## SrCaAlNbO6 (F-43m)
HSE06 results
highest zone-centre vibration of the computed cell: 890.0 cm⁻¹

## YLaSi<sub>2</sub> (Pmc2<sub>1</sub>, orthorhombic)
HSE06 results
theoretical band gap: 0.00 eV

## Ca<sub>2</sub>AuAg (P4/mmm, tetragonal)
HSE06 results
formation energy: -0.49 eV/atom

## TaGe (P-6m2, hexagonal)
PBEsol results
density of states within about 0.2 eV of the Fermi level: 0.424 states/eV per atom
mean Fermi velocity: 6.425 10⁵ m/s
Drude plasma energy (mean over directions): 5.829 eV
Drude plasma energy (in the basal plane): 5.828 eV
Drude plasma energy (along c): 5.830 eV
resistivity times mean free path, ρλ (mean over directions): 11.47 10⁻¹⁶ Ω m²

## β-SrGeP<sub>2</sub>O<sub>8</sub>, uniaxial strain ∥ [010]: +0.5%
r2SCAN results
longest distance from Ge to its first shell of neighbours: 1.896 Å
mean transverse strain: -0.182 %

## YAuTe2 (R-3m)
GW (G₀W₀@PBEsol) results
theoretical smallest direct gap: 2.117 eV

## YAlN2 (P3m1), -1.5% uniaxial strain along [1-100]
DD-RSH-CAM results
theoretical band gap: 3.11 eV

## ordered In<sub>0.5</sub>Al<sub>0.5</sub>P<sub>0.5</sub>Sb<sub>0.5</sub> (Pmm2, orthorhombic)
PBEsol results
volume: 27.0 Å³/atom